PBEsol predicts that Zn2SSe [P-4m2] has a volume of 20.7 Å³/atom. PBE+U predicts that SnGeTi2O8 [Pmmm] (uniaxial strain ε = -0.8% along [001]) (remark: doubtful: it includes the strain energy of another functional's geometry) has an energy relative to the unstrained cell of 4.679 meV/atom. PBE gives Sc2InAlN4 [Pmmm] (-1.5% biaxial strain in the (001) plane) a volume of 10.9 Å³/atom. PET-OMAD-S (machine-learned potential) predicts that Mg3S2Se [P3m1] has a formation energy of -1.34 eV/atom. SevenNet-l3i5 (machine-learned potential) predicts that InMn2NaS4 [I-42m] has a volume of 24.4 Å³/atom. HSE03 predicts that MnSiN2 (manganese silicon nitride) [Pna21] has a magnetic moment of 0.00 μB/atom. SevenNet-0 (machine-learned potential) predicts that SnZrSe4 [I-4] has a formation energy of -0.67 eV/atom. PBE predicts that ScLaSi2O7 [C2] (biaxially strained by -3% in the (001) plane) has an electron effective mass of 2.36 m_e. MACE-MPA-0+D3(BJ) (machine-learned potential) predicts that Bi2MnSe2Te2 [R3m] (biaxially strained by -1% in the (0001) plane) has an energy relative to the unstrained cell of 1.159 meV/atom and a mean in-plane stress, positive in tension of -0.661 GPa. MACE-MPA-0 (machine-learned potential) predicts that MgGeZn2O4 [Cm] has a shear modulus (Hill average) of 23.01 GPa, a Young's modulus (Hill average) of 63.43 GPa, a Poisson's ratio (Hill average) of 0.378, a longitudinal speed of sound in a polycrystal of 5.014 km/s, a transverse speed of sound in a polycrystal of 2.219 km/s and an elastic Debye temperature of 317.5 K. PET-OMat-S (machine-learned potential) predicts that Au2Mn [I4/mmm] (biaxially strained by +2.4% in the (001) plane) has a volume of 17.2 Å³/atom. MACE-MPA-0 (machine-learned potential) predicts that Al4CoRh [P4/mmm] has a shear modulus (Hill average) of 67.76 GPa, a Young's modulus (Hill average) of 173.7 GPa, an elastic constant C11 of 249.9 GPa, an elastic constant C12 of 53.17 GPa, an elastic constant C13 of 72.24 GPa and an elastic constant C33 of 307.8 GPa. PBE gives Sc5Ni4Si2P4 [Immm] a largest spin moment on one atom of 0.190 μB. PBEsol predicts that Nb4Te3 [R-3m] (in the Bi4Te3 lattice) has a mean distance to the nearest neighbour of 2.748 Å and a mean distance from the Nb site to its first shell of neighbours of 2.760 Å. PBEsol predicts that WMoAl10 [P312] (-1% biaxial strain in the (0001) plane) has a density of states within about 0.4 eV of the Fermi level of 0.189 states/eV per atom, an energy relative to the unstrained cell of 2.923 meV/atom and a mean in-plane stress, positive in tension of -3.061 GPa. PBE gives NbRuSr2O6 [I4/m] a formation energy of -2.45 eV/atom.